strontium copper antimonide SrCuSb (space group P$\bar{6}$m2, hexagonal); r²SCAN+rVV10; field gradient Vzz (Sr) -2.13 ×10²¹ V/m²; field gradient's asymmetry (Sr) 0.00; quadrupole coupling size (Sr) 15.7 MHz; highest NQR line (Sr) 2.62 MHz; field gradient Vzz (Cu) 8.41 ×10²¹ V/m²; field gradient's asymmetry (Cu) 0.00
neodymium nickel gallium selenide Nd$_{3}$NiGaSe$_{7}$ (space group P6$_{3}$, hexagonal); r²SCAN; field gradient Vzz (Ni) 1.09 ×10²¹ V/m²; field gradient's asymmetry (Ni) 0.01; quadrupole coupling size (Ni) 4.27 MHz; highest NQR line (Ni) 2.14 MHz; field gradient Vzz (Ga) 0.96 ×10²¹ V/m²; field gradient's asymmetry (Ga) 0.00
SrPdTeO$_{6}$ (space group P312, trigonal); r²SCAN; field gradient Vzz (Sr) -6.52 ×10²¹ V/m²; field gradient's asymmetry (Sr) 0.00; quadrupole coupling size (Sr) 48.1 MHz; highest NQR line (Sr) 8.02 MHz; field gradient Vzz (Te) 5.25 ×10²¹ V/m²; field gradient's asymmetry (Te) 0.00
rubidium manganese antimonide RbMnSb (space group P4/nmm, tetragonal); r²SCAN+rVV10; field gradient Vzz (Rb) 0.35 ×10²¹ V/m²; field gradient's asymmetry (Rb) 0.00; quadrupole coupling size (Rb) 1.14 MHz; highest NQR line (Rb) 0.568 MHz; field gradient Vzz (Mn) 1.64 ×10²¹ V/m²; field gradient's asymmetry (Mn) 0.00